{"compound": "ordered Sn0.2Ge0.8Te (010)", "space_group": "Cm", "system": "6.3 Å thick film", "method": "r²SCAN+rVV10", "calculated direct gap Eg,dir [eV]": 0.549}
{"compound": "LiLaGe2", "space_group": "Pnma", "system": "neutral missing Li atom (v_Li), 32 atoms per supercell, pure elements as reference", "method": "DFT (PBEsol)", "E_form [eV]": 1.21}
{"compound": "Mg2AgGaS4 (100)", "space_group": "I-42m", "system": "14.2 Å thick film", "method": "DFT (r2SCAN)", "E_vac − E_CBM [eV]": 4.63}
{"compound": "Sc3RhGa3Si2", "space_group": "P-62m", "method": "PBEsol+DMFT", "largest lasting magnetic moment of any d shell in the paramagnetic regime [Bohr magnetons]": 0.041, "largest instantaneous d-shell magnetic moment [Bohr magnetons]": 1.171, "quasiparticle mass enhancement factor m*/mb": 1.010}
{"compound": "Sn3SiGe", "space_group": "R3m", "method": "PET-OMAD-S (machine-learned potential)", "elastic modulus C44 [GPa]": 19.10, "maximum zone-centre vibrational frequency of the computational cell [1/cm]": 350.9, "ΔH_mix relative to Sn3Ge2 (R3m) and Sn3Si2 (R3m) [meV atom⁻¹]": 1.792, "ν_VRH": 0.301, "HV (empirical estimate) [GPa]": 3.400, "aggregate compressional wave velocity VP [km s⁻¹]": 3.889}
{"compound": "Zr5AlPb2", "space_group": "I4/mcm", "system": "(101) surface, 7.4 Å film", "method": "HSEsol", "calculated band-gap energy [eV]": 0.00}
{"compound": "MgSc2Ir", "space_group": "P4/mmm", "system": "(110) surface, 13.2 Å film", "method": "HSE03", "calculated band-gap energy [eV]": 0.00}
{"compound": "Sr2GeS4", "space_group": "Fddd", "method": "PET-OMat-S (machine-learned potential)", "mean atomic volume [Å3/atom]": 28.5}
{"compound": "Mn3Pt2Ni5 (110)", "space_group": "Pmmm", "system": "4.2 Å thick film", "method": "DFT (PBEsol)", "work function [eV]": 4.99}
{"compound": "CoCu2Al2 (110)", "space_group": "I4mm", "system": "4.2 Å thick film", "method": "DFT (PBEsol)", "electronic DOS in a window of about ±0.2 eV centered on the Fermi energy [states/eV per atom]": 0.634, "spin polarization ratio near the Fermi energy [%]": -34.24, "highest spin moment of any atom [Bohr magnetons]": 1.077}
{"compound": "chalcopyrite CuBSe2", "space_group": "I-42d", "system": "Hg-on-B substitution (Hg_B), 1 out of 8", "method": "vdW-DF", "calculated largest gap near EF [eV]": 1.722, "calculated electronic gap between occupied and empty levels [eV]": 0.000}
{"compound": "Mg2NiAg (110)", "space_group": "P4/mmm", "system": "6.5 Å thick film", "method": "mBEEF", "work function [eV]": 4.03}
{"compound": "NpSi2", "space_group": "C2/c", "system": "Zr-on-Np substitution (Zr_Np), 1 out of 8", "method": "DFT (PBEsol)", "a-axis length [Å]": 5.455, "lattice parameter b [Å]": 5.448, "c [Å]": 7.522, "average of the 12 shortest interatomic distances from the doping site [Å]": 2.975, "relative change in volume per atom [%]": -1.117}
{"compound": "ReAgF6", "space_group": "R-3", "system": "neutral missing F atom (v_F), 32 atoms per supercell, pure elements as reference", "method": "DFT (PBEsol)", "E_form [eV]": 4.25}
{"compound": "KNaPtTe2", "space_group": "Cmc21", "system": "Br-on-Te substitution (Br_Te) (7-fold site), 1 out of 12", "method": "DFT (PBEsol)", "total spin magnetic moment of the cell [Bohr magnetons]": 0.995, "highest spin moment of any atom [Bohr magnetons]": 0.164}
{"compound": "δ-Al3Ni2", "space_group": "P-3m1", "system": "Zr substituting for Al (6-fold site), 1 in 18", "method": "DFT (PBEsol)", "ΔE_sub [eV]": 1.28}